DFT results

According to r2SCAN meta-GGA, recoil-free γ-ray resonance absorption by tin-119 in BaPdSi2Sn (I4mm) has a Sn IS vs. CaSnO3 or SnO2 of 2.05 mm/s, a quadrupole splitting ΔEQ of Sn of 0.49 mm/s, a principal EFG component Vzz at the Sn site of -5.89 ×10²¹ V/m² and a tin electric field gradient (EFG) asymmetry parameter of 0.00.
According to r2SCAN meta-GGA, the 119Sn Mössbauer spectrum of Sc4NiRu2Sn (R-3m) has a Sn IS vs. CaSnO3 or SnO2 of 1.71 mm/s, a quadrupole splitting ΔEQ of Sn of 0.01 mm/s, a principal EFG component Vzz at the Sn site of -0.095 ×10²¹ V/m² and a tin electric field gradient (EFG) asymmetry parameter of 0.00.
At the r2SCAN meta-GGA level, recoil-free γ-ray resonance absorption by tin-119 in Cu5PSn (P4/mmm) shows a Sn IS vs. CaSnO3 or SnO2 of 1.57 mm/s, a quadrupole splitting ΔEQ of Sn of 0.87 mm/s, a principal EFG component Vzz at the Sn site of -10.4 ×10²¹ V/m² and a tin electric field gradient (EFG) asymmetry parameter of 0.00.
At the r2SCAN meta-GGA level, recoil-free γ-ray resonance absorption by tin-119 in AgMgSn2 (P4/mmm) shows a Sn IS vs. CaSnO3 or SnO2 of 2.56 mm/s, a quadrupole splitting ΔEQ of Sn of -0.67 mm/s, a principal EFG component Vzz at the Sn site of 7.93 ×10²¹ V/m² and a tin electric field gradient (EFG) asymmetry parameter of 0.40.